Calculated properties

Q: What does SevenNet-0+D3(BJ) (machine-learned potential) give for Sn2GeSe6 in C2/m?
A: The isotropic shear modulus μ (Hill approximation) is 10.91 GPa, the Young's modulus E in the Hill approximation is 28.48 GPa and the Voigt-Reuss-Hill Poisson ratio ν_VRH is 0.305.

Task: estimate the r²SCAN+rVV10 result for VNi3Te8 in C2/m.
Answer: magnetic moment per atom 0.2 μB/atom

Q: What does rev-vdW-DF2 give for the (11-20) surface of MgPbO3 in R3c (10.8 Å film)?
A: The IP is 7.2 eV.

Q: What does r²SCAN give for RuNiPtAl₃ in C2/m, no. 12?
A: The theoretical density is 9.198 g cm⁻³, the mean nearest-neighbour distance is 2.549 Å, the unit cell dimension a is 8.206 Å, the b lattice parameter is 6.215 Å, the lattice constant c is 6.494 Å and the cell angle beta (conventional cell) is 108.1 °.

Task: estimate the mBJ result for S substituting for N (site 1 of 2) in beta-Si3N4 in P63/m (1 in 24).
Answer: cell spin magnetic moment 1 μB and largest atomic spin magnetic moment 0.027 μB

Q: What does rev-vdW-DF2 give for a 2D form of ScSnSbTe₄ in R3m, no. 160 (layer number N = 1) (remark: doubtful)?
A: The electron affinity is 4.0 eV.

Q: What does r²SCAN give for W₅Mo(0 1 0) surface in Cmmm, no. 65 (6.7 Å thick film)?
A: The work function Φ is 4.9 eV.

Q: What does r²SCAN give for CaMg₄Y in P6̄m2, no. 187 (remark: doubtful: it includes the strain energy of another functional's geometry)?
A: The ΔH_f is -0.1 eV/atom.